1. hydroxyl-terminated α-Al2O3(0001) at a bridging OH coverage of 15.3 nm⁻², surface Al atom (bonded to 5 O, and to N of the adsorbate; 0.9 Å below the adsorbate-free surface's top heavy atom) beside the adsorbed product of the step OH* + aniline → NHPh* + H2O, surface concentration Γ = 0.73 nm⁻²: HSE06 ΔSCF on r2SCAN+rVV10 geometries (remark: the product may have lower forms) core-level Al 2p3/2 binding-energy shift (relative to the substrate's own line) -0.32 eV
2. bare NiAl(110), surface Al atom (bonded to 6 Ni and 4 Al, and to Mo of the adsorbate; 0.1 Å above the adsorbate-free surface's top heavy atom; one of 2 alike) beside reacted Mo(CO)6 (split into C5MoO5 (on Al and Ni) and CO (on Ni)), coverage 1.08 per nm²: RPBE ΔSCF on r2SCAN+rVV10 geometries (remark: its lab check passed, but had no case like this; other products may be lower) core-level Al 2p3/2 binding-energy shift (relative to the substrate's own line) 0.07 eV
3. α-cristobalite SiO2(101) with 4.9 single silanols per nm², Al atom (in C2H8AlHfO3; bonded to 2 O and 2 C) of the adsorbed product of the step Hf-O-H* + AlMe3 → Hf-O-AlMe2* + CH4 (earlier: HfCl4 binds at O-H and loses Cl as HCl, then H2O replaces the grafted group's Cl with OH, releasing HCl (three times)), coverage 0.61 per nm²: r2SCAN ΔSCF on r2SCAN+rVV10 geometries (remark: not checked against measurements; the product may have lower forms) core-level Al 2p3/2 binding-energy shift (relative to Al bonded to 3 C in gaseous AlMe3) -0.51 eV, initial-state part of the Al 2p3/2 shift (relative to Al bonded to 3 C in gaseous AlMe3) 0.25 eV, final-state (screening) part of the Al 2p3/2 shift (relative to Al bonded to 3 C in gaseous AlMe3) -0.76 eV
4. bare, unpassivated (110) RuAl, surface Al atom (bonded to 6 Ru and 3 Al, and to C and Mo of the adsorbate; level with the adsorbate-free surface's top heavy atom; one of 2 alike) beside intact adsorbed Mo(CO)6, surface concentration Γ = 1.00 nm⁻²: RPBE ΔSCF on r2SCAN+rVV10 geometries (remark: its lab check passed, but had no case like this; at best metastable, as a reacted form is lower) core-level Al 2p3/2 binding-energy shift (relative to the substrate's own line) 0.50 eV
5. bare, unpassivated (10-10) AlN, surface Al atom (bonded to 3 N, and to Cl of the adsorbate; 0.1 Å below the adsorbate-free surface's top heavy atom) beside reacted BCl3 (split into BCl2 (on Al and N) and Cl (on Al)), surface concentration Γ = 1.08 nm⁻²: r2SCAN ΔSCF on r2SCAN+rVV10 geometries (remark: its lab check passed, but had no case like this; other products may be lower) core-level Al 2p3/2 binding-energy shift (relative to the substrate's own line) 1.79 eV, initial-state part of the Al 2p3/2 shift (relative to the substrate's own line) 1.69 eV, final-state (screening) part of the Al 2p3/2 shift (relative to the substrate's own line) 0.10 eV